Na3LiMo6Se8 (R-3), (12-32) surface by DFT-r2SCAN (remark: perhaps lowered by a distortion) -> specific surface energy 0.40 J m⁻²